DFT results

Calculations on triclinic Ge2S3Se in #1 with rVV10 (remark: doubtful: it relaxed to a cell whose proportions differ from the given one's by over 8%) yield a highest Gamma-point phonon wavenumber of the calculated cell of 401.9 cm-1.